{"compound": "alpha-Al2O3", "space_group": "R-3c", "system": "complex formed by chlorine on the oxygen site and hydrogen in an interstitial position (Cl_O–H_i), charge +2", "method": "r2SCAN", "net atomic charge from Bader analysis for one Al atom 1.6 Å from the center of the defect [e]": 2.49, "net atomic charge from Bader analysis for one O atom 1.8 Å from the center of the defect [e]": -1.67, "Bader charge on a single O atom at 2.0 Å from the defect centre, the lower of 2 distinct values there [e]": -1.66, "Bader charge of one O atom 2.0 Å from the defect center (higher value of the 2 types at that distance) [e]": -1.54, "net atomic charge from Bader analysis for one O atom 2.1 Å from the center of the defect [e]": -1.66, "net atomic charge from Bader analysis for one O atom 2.3 Å from the center of the defect [e]": -1.63}
{"compound": "amorphous Al2O3 film with TiN(001) top and bottom electrodes and 5.2 × 10¹⁴ cm⁻² of extra oxygen", "system": "Al atom (bonded to 5 O at 1.84 to 1.94 Å and 1 N at 2.11 Å; 2.0 Å into the amorphous Al2O3 from the electrode's outer plane) in a stack", "method": "r2SCAN", "remark": "one small model of the interface; the stack has a lower, rebuilt form", "ground-state Bader charge of Al [e]": 2.59, "electron gain Δn at the core-hole site (bands within ~1 eV of EF)": 0.00}
{"compound": "MoN", "space_group": "Pnma", "system": "Al migration by the interstitial mechanism, axes b < c < a", "method": "r2SCAN", "Bader charge on Al at the saddle point [e]": 2.38, "magnetic moment of Al at the transition state [μ_B]": 0.0, "relaxation volume ΔV_rel at the transition state [Å³]": 23.3, "shortest Al–N separation in the transition-state geometry [Å]": 1.85, "shortest Al–Mo separation in the transition-state geometry [Å]": 2.25}
{"compound": "wurtzite AlN", "space_group": "P6_3mc", "system": "hydrogen in an interstitial position (H_i), charge -1, atom: Al with 1 H at 1.74 Å and 4 N at 1.91 to 1.98 Å, 1.7 Å from the defect", "method": "r2SCAN", "ground-state Bader charge of Al [e]": 2.41, "Bader charge difference Δq of Al (defective minus pristine crystal) [e]": 0.01}